{"formula": "Ba2MnTaS6", "sg": "Fm-3m, cubic", "xc": "r²SCAN + spin-orbit coupling", "local orbital moment on Mn for spin quantisation along the c axis [μB]": 0.010}
{"formula": "Na3MoCl6", "sg": "P-31c, trigonal", "xc": "r²SCAN + spin-orbit coupling", "local orbital moment on Cl for spin quantisation along the c axis [μB]": 0.002, "μ_orb of Cl (spins ∥ [1 −1 0]) [μB]": 0.002}
{"formula": "Ta3Nb4Co6", "sg": "R-3m", "xc": "r²SCAN + spin-orbit coupling", "Co orbital moment for magnetization along [1 0.50 −0.49] [μB]": 0.068}
{"formula": "Mn2Pt9As", "sg": "P4/mmm, tetragonal", "xc": "r²SCAN + spin-orbit coupling", "local orbital moment on Mn for spin quantisation along the c axis [μB]": 0.021, "μ_orb of Mn (spins ∥ [110]) [μB]": 0.022, "μ_orb of As (spins ∥ [110]) [μB]": 0.006}
{"formula": "MnPO4", "sg": "P-1", "xc": "r²SCAN + spin-orbit coupling", "Mn orbital moment for magnetization along [0.07 0.15 1] [μB]": -0.007}
{"formula": "Zr2FeIr9", "sg": "P4/mmm, tetragonal", "xc": "r²SCAN + spin-orbit coupling", "local orbital moment on Zr for spin quantisation along the c axis [μB]": 0.006, "local orbital moment on Fe for spin quantisation along the c axis [μB]": 0.081, "μ_orb of Zr (spins ∥ [110]) [μB]": 0.003, "μ_orb of Fe (spins ∥ [110]) [μB]": 0.074}
{"formula": "KFeF4", "sg": "Cmcm", "xc": "r²SCAN + spin-orbit coupling", "Fe orbital moment for magnetization along [0.15 1 0] [μB]": 0.011, "local orbital moment on Fe for spin quantisation along the c axis [μB]": 0.013}
{"formula": "MgMnZn4", "sg": "F-43m, cubic", "xc": "r²SCAN + spin-orbit coupling", "μ_orb of Mn (spins ∥ [1 −1 1]) [μB]": 0.010, "μ_orb of Mn (spins ∥ [110]) [μB]": 0.013}
{"formula": "TlCrS2", "sg": "R3m, rhombohedral", "xc": "r²SCAN + spin-orbit coupling", "local orbital moment on Cr for spin quantisation along the c axis [μB]": -0.019}
{"formula": "ZrTi2Fe", "sg": "P4/mmm, tetragonal", "xc": "r²SCAN + spin-orbit coupling", "local orbital moment on Fe for spin quantisation along the c axis [μB]": 0.025, "orbital moment μL of Ti for spins parallel to the a axis [μB]": -0.016, "orbital moment μL of Fe for spins parallel to the a axis [μB]": 0.030}
{"formula": "FeRu5", "sg": "Amm2, orthorhombic", "xc": "r²SCAN + spin-orbit coupling", "Fe orbital moment for magnetization along [0 1 0.55] [μB]": 0.063, "orbital moment μL of Fe for spins parallel to the a axis [μB]": 0.070}
{"formula": "Ti4Mn3Ru", "sg": "Pmmm, orthorhombic", "xc": "r²SCAN + spin-orbit coupling", "Ru orbital moment for magnetization along the b axis [μB]": 0.011}
{"formula": "CoNi3Pd4", "sg": "C2/m, monoclinic", "xc": "r²SCAN + spin-orbit coupling", "Co orbital moment for magnetization along [0.14 0 1] [μB]": 0.084}
{"formula": "WFe3Ir4", "sg": "C2/m, monoclinic", "xc": "r²SCAN + spin-orbit coupling", "W orbital moment for magnetization along [0.29 0 1] [μB]": -0.025, "W orbital moment for magnetization along [1 0 0.20] [μB]": 0.000}
{"formula": "WCrNiIr", "sg": "Pmmm, orthorhombic", "xc": "r²SCAN + spin-orbit coupling", "orbital moment μL of Ir for spins parallel to the a axis [μB]": 0.001}
{"formula": "Sc2MnSn2", "sg": "C2/m, monoclinic", "xc": "r²SCAN + spin-orbit coupling", "μ_orb of Mn (spins ∥ [1 0 −1]) [μB]": 0.019, "Mn orbital moment for magnetization along the b axis [μB]": 0.012}
{"formula": "Zr4FeAu", "sg": "P4/mcc, tetragonal", "xc": "r²SCAN + spin-orbit coupling", "orbital moment μL of Fe for spins parallel to the a axis [μB]": 0.024}
{"formula": "La2CoAuN", "sg": "P4/mmm", "xc": "r²SCAN + spin-orbit coupling", "orbital moment μL of La for spins parallel to the a axis [μB]": -0.011, "orbital moment μL of N for spins parallel to the a axis [μB]": 0.002, "La orbital moment for magnetization along the b axis [μB]": -0.017, "N orbital moment for magnetization along the b axis [μB]": 0.002}
{"formula": "VNiRhIr", "sg": "Pmmm", "xc": "r²SCAN + spin-orbit coupling", "local orbital moment on V for spin quantisation along the c axis [μB]": -0.016, "local orbital moment on Ni for spin quantisation along the c axis [μB]": 0.029, "local orbital moment on Rh for spin quantisation along the c axis [μB]": 0.029, "local orbital moment on Ir for spin quantisation along the c axis [μB]": 0.045, "orbital moment μL of Ni for spins parallel to the a axis [μB]": 0.028}
{"formula": "Ag2MnF6", "sg": "P42/mnm, tetragonal", "xc": "r²SCAN + spin-orbit coupling", "local orbital moment on Mn for spin quantisation along the c axis [μB]": -0.018}
{"formula": "tokyoite (Ba2MnV2O8(OH))", "xc": "r²SCAN + spin-orbit coupling", "Mn orbital moment for magnetization along [1 0 0.24] [μB]": -0.016, "Mn orbital moment for magnetization along the b axis [μB]": -0.011}
{"formula": "Ni4AuGa", "sg": "C2/m, monoclinic", "xc": "r²SCAN + spin-orbit coupling", "μ_orb of Au (spins ∥ [403]) [μB]": 0.015}
{"formula": "VCo5Ga2", "sg": "I4/mmm", "xc": "r²SCAN + spin-orbit coupling", "local orbital moment on V for spin quantisation along the c axis [μB]": 0.012, "orbital moment μL of V for spins parallel to the a axis [μB]": 0.010}
{"formula": "RbFeZrS3", "sg": "Cmcm", "xc": "r²SCAN + spin-orbit coupling", "orbital moment μL of Fe for spins parallel to the a axis [μB]": 0.073, "orbital moment μL of Zr for spins parallel to the a axis [μB]": -0.010}